First-principles data

PET-OMat-S (machine-learned potential) run on La2PbSnS6 (space group P21/c) finished: volume = 26 Å³ per atom